DFT results

GdPt2B2C (I4/mmm) was studied in r2SCAN, where its total magnetic moment per atom equals 0.0 Bohr magnetons per atom.